- monoclinic zirconium(IV) oxide in P2_1/c, C(O)-Ge(Zr), charge -1, spin 1/2, on the O site with 4 Zr at a mean 2.21 Å, about C1 symmetry, nucleus: Zr with 6 O at 2.05 to 2.30 Å and 1 C at 2.37 Å, 2.37 Å from the atom with the most spin: HSE06 (remark: this charge is never the stable one; the isotropic part lacks core polarization) Zr-91 spin-dipolar hyperfine constant A_dip (A∥ = A_iso + 2A_dip) -12.6 MHz